{"compound": "CuTi2Te4", "space_group": "Fd-3m", "method": "HSE06", "calculated electronic band gap [eV]": 0.00}
{"compound": "NbPdAu", "space_group": "I4mm", "method": "r2SCAN", "reflectance at 450 nm [%]": 49, "reflectance at 550 nm [%]": 62, "reflectance at 633 nm [%]": 66, "reflectance at 650 nm [%]": 67}
{"compound": "CsRb2At3", "space_group": "P-3m1", "method": "r2SCAN shifted to the HSE06 gap + SOC", "static index of refraction (electronic only)": 1.81, "optical permittivity ε_opt": 3.27, "refractive index at 589 nm": 1.88, "double refraction at long wavelengths": 0.002, "birefringence at 589 nm": 0.003, "Abbe coefficient": 14}
{"compound": "BaAuSb", "space_group": "I41md", "system": "121Sb Mössbauer spectrum", "method": "r2SCAN+rVV10", "Sb Mössbauer isomer shift with respect to InSb [mm/s]": 1.25, "quadrupole coupling eQV_zz at the Sb site [mm/s]": 11.17, "Vzz at the Sb nucleus [×10²¹ V/m²]": -25.5, "EFG asymmetry parameter η at the Sb site": 0.12}
{"compound": "Mg2Ni2Sn", "space_group": "Immm", "method": "r2SCAN", "Ni NQCC (absolute value) [MHz]": 5.36, "highest nuclear quadrupole resonance frequency of nickel [MHz]": 2.79, "Vzz at the Sn nucleus [×10²¹ V/m²]": 25.0, "EFG asymmetry parameter η at the Sn site": 0.68}
{"compound": "Er2CuB4O10", "space_group": "P21/c", "method": "r2SCAN", "site-projected moment m(Cu), neglecting 4f moments [μB]": 0.68}
{"compound": "CrF3", "space_group": "R-3c", "expt.": "refractive index = 1.582 (at 589 nm, along c)", "method": "r2SCAN+U shifted to the HSE06 gap", "static index of refraction (electronic only)": 1.60, "optical permittivity ε_opt": 2.55, "refractive index at 589 nm": 1.61, "double refraction at long wavelengths": 0.013, "birefringence at 589 nm": 0.014, "Abbe coefficient": 53}
{"compound": "Sr2PtSi2", "space_group": "C2/m", "method": "r2SCAN", "remark": "metallic, and in good metals electrons carry most of the heat", "bulk-to-shear modulus ratio": 2.19, "compressional wave velocity [km/s]": 3.99, "transverse sound velocity [km/s]": 2.13, "average speed of sound [km/s]": 2.37, "Debye temperature (ΘD) [K]": 244, "minimum lattice thermal conductivity [W/mK]": 0.54}